Hg3Zn3SeS3Te2 [Cm, no. 8] by GGA-PBEsol → mixing energy relative to Hg3Zn3Se4Te2 and Hg3Zn3S4Te2 in the Cm structure -0.062 meV atom⁻¹